{"compound": "unsupported (010) nanosheet comprising 2 cationic layers of orthorhombic Pca21-ZrO₂", "system": "polar axis along c, 2 H₂O adsorbed on each surface per 27 Å² cell", "method": "r2SCAN+rVV10", "remark": "not checked against measurements; the bare film is only metastable; sensitive to the arrangement of H", "ionisation potential shift relative to the clean slab (measured from the bulk valence band maximum, averaged over the two faces) [eV]": -0.18}
{"compound": "substrate-free Hf₀.₅Zr₀.₅O₂ film 8 cation layers thick, cut parallel to the (011) plane of the monoclinic P21/c crystal", "system": "alternating Hf and Zr planes, 1 HCl adsorbed per 38 Å² cell on each surface", "method": "one-shot HSE06 on r2SCAN+rVV10 orbitals and geometries", "remark": "not checked against measurements; sensitive to the arrangement of H", "ionisation potential shift relative to the clean slab (measured from the bulk valence band maximum, averaged over the two faces) [eV]": 1.68}
{"compound": "unsupported (100) nanosheet comprising 6 cationic layers of orthorhombic Pca21-HfO₂", "system": "polar axis along c, 2 NH₃ adsorbed on each surface per 25 Å² cell", "method": "one-shot HSE06 on r2SCAN+rVV10 orbitals and geometries", "remark": "not checked against measurements; the bare film is only metastable; it may have no barrier to the lower form; sensitive to the arrangement of H; only metastable", "ionisation potential shift relative to the clean slab (measured from the bulk valence band maximum, averaged over the two faces) [eV]": -3.78}
{"compound": "isolated AlN(100) slab of 8 cation planes built from the B1 (Fm-3m) phase", "system": "2×2 slab model with a 32 Å² cross section, 2 HF added to each of its two faces", "method": "one-shot HSE06 on r2SCAN+rVV10 orbitals and geometries", "remark": "not checked against measurements; it may have no barrier to the lower form; sensitive to the arrangement of H; only metastable", "ionisation potential shift relative to the clean slab (measured from the bulk valence band maximum, averaged over the two faces) [eV]": 3.01}
{"compound": "substrate-free film with 6 layers of cations cut parallel to (001) from a theta-phase Al₂O₃ crystal (C2/m)", "system": "hkl for a 11.8 × 2.9 × 5.6 Å cell, 2×1 in-plane cell, +3 HF per face per 34 Å²", "method": "one-shot HSE06 on r2SCAN+rVV10 orbitals and geometries", "remark": "not checked against measurements; some molecules are loosely bound and turn easily; sensitive to the arrangement of H", "ionisation potential shift relative to the clean slab (measured from the bulk valence band maximum, averaged over the two faces) [eV]": -1.62}
{"compound": "(001)-cut slab of alpha-PbO₂-type SnO₂ (Pbcn) with 6 cationic layers and vacuum on both sides", "system": "hkl for a 4.7 × 5.7 × 5.2 Å cell, 2×1 in-plane cell, +3 HF per face per 54 Å²", "method": "one-shot HSE06 on r2SCAN+rVV10 orbitals and geometries", "remark": "not checked against measurements; sensitive to the arrangement of H", "ionisation potential shift relative to the clean slab (measured from the bulk valence band maximum, averaged over the two faces) [eV]": 0.67}